DFT results

A neutral vacancy on the O sublattice in La2Sn2O7 pyrochlore was studied in r2SCAN, where its total magnetic moment change ΔM upon vacancy formation equals 0.00 μ_B. Ca2NiAl4Si2 [I4/mmm] was studied in r2SCAN, where its volumetric mass density equals 3.00 g/cm^3, its decomposition energy ΔE_d (compound minus competing phases) equals -45 meV/atom, its cohesive energy equals 4.14 eV per atom and its DOS at E_F equals 0.32 per eV per atom. Within r2SCAN, a Na2SiS3(010) slab [Cmc2_1] is found to have a surface energy γ of 0.32 J m⁻². Ca2CdS3 [P-3m1] was studied in r²SCAN+rVV10, where its net magnetic moment μ equals 0.00 Bohr magnetons per atom.